When Ge on Al's site next to interstitial N in wurtzite AlN (P63mc) (charge -1, spin 1/2, about Cs symmetry, nucleus: N with 3 Al at 1.83 to 1.91 Å and 1 Ge at 2.03 Å, 2.03 Å from the atom with the most spin) is calculated with DD-PBE0 on HSE06 geometries (remark: this charge is never the stable one), the isotropic hyperfine parameter A_iso of ¹⁴N is 40.9 MHz, the nitrogen-14 anisotropic hyperfine parameter (A∥ − a)/2 is 7.24 MHz, the quadrupolar coupling constant CQ for nitrogen-14 is 1.62 MHz and the local spin population from Voronoi analysis is 0.145 electrons.